Formula & Symmetry & Case & Method & Electron affinity χ [eV] \\
\hline
potassium phosphide (K3P) & P6_3/mmc, #194 & (0001) face, film thickness 15.2 Å & PBE0@PBE & 1.53 \\
ordered Ga0.8Al0.2As(100) & Imm2, #44 & film thickness 4.0 Å & HSE06@PBE & 3.44 \\